First-principles data

AM05 gives Re_Hf (12-fold site) in Hf5Te4 (hafnium telluride) (I4/m, #87) (substituted fraction x = 1/15) (remark: doubtful: it includes the strain energy of another functional's geometry) a substitution energy of 1.1 eV.

r2SCAN-L gives Zr substituting for W in WTi2VC4 (R-3m) (1 in 4) (remark: doubtful: it includes the strain energy of another functional's geometry) a substitution energy of -1.6 eV.

rev-vdW-DF2 predicts that Ba_Ta in hexagonal ditantalum nitride (P-31m, #162) (substituted fraction x = 1/18) (remark: doubtful: it includes the strain energy of another functional's geometry) has a substitution energy of 6.2 eV.

DFT (LDA) gives Ni_S in gallium(II) sulfide (R-3m, #166) (substituted fraction x = 1/14) (remark: doubtful: it includes the strain energy of another functional's geometry) a substitution energy of 3.2 eV.

PET-MAD-S 1.6 (machine-learned potential) gives Nb_Hf (next to 3 S and 3 Se) in ordered HfSSe0.25Te0.75 (P3m1, #156) (substituted fraction x = 1/12) (remark: doubtful: it includes the strain energy of another functional's geometry) a substitution energy of 2.4 eV.

PET-OMat-S (machine-learned potential) gives Se_Te in Sc2AsTe (R-3m, #166) (substituted fraction x = 1/7) a substitution energy of -0.7 eV.

r2SCAN+SOC predicts that Sb_As (site 6 of 8) in ordered In0.25Al0.75BAs2 (Cm, #8) (substituted fraction x = 1/24) (remark: doubtful: it includes the strain energy of another functional's geometry) has a substitution energy of 0.2 eV.

r2SCAN+SOC gives Cd_Au in KAuC2 (potassium gold carbide) (P4/mmm, #123) (substituted fraction x = 1/8) (remark: doubtful) a substitution energy of 1.4 eV.

AM05 predicts that Bi_Ge (site 1 of 3) in ordered Sn0.4Ge0.3Si0.3 (Cm, #8) (substituted fraction x = 1/9) (remark: doubtful: it includes the strain energy of another functional's geometry) has a substitution energy of 0.6 eV.

DFT-r2SCAN gives Pb substituting for In in In2MnTeO8 (Cmmm) (1 in 4) a substitution energy of 2.6 eV.

BEEF-vdW predicts that Ag_Mo (site 2 of 2) in molybdenum mononitride (P6_3/mmc, #194) (substituted fraction x = 1/16) has a substitution energy of 4.1 eV.

DFT-PBEsol gives Ca_Mg in MgLa2Pd3As4 (magnesium lanthanum palladium arsenide) (P-4m2, #115) (substituted fraction x = 1/4) a substitution energy of -0.3 eV.

rev-vdW-DF2 gives As substituting for Ge in Hf2Ti2GeSi7 (C2) (1 in 4) (remark: doubtful: it includes the strain energy of another functional's geometry) a substitution energy of -0.4 eV.

DFT-r2SCAN predicts that Hg substituting for Al (site 1 of 2) in CuAl3 (I4/mmm) (1 in 24) has a substitution energy of 0.6 eV.

r2SCAN+rVV10 gives Si_As (site 3 of 5) in In3Al3PAs5 (Pm, #6) (substituted fraction x = 1/10) a substitution energy of 1.8 eV.

mBEEF gives Sn substituting for Zn in Mg4Au2Zn (R-3m) (1 in 7) (remark: doubtful: it includes the strain energy of another functional's geometry) a substitution energy of 0.6 eV.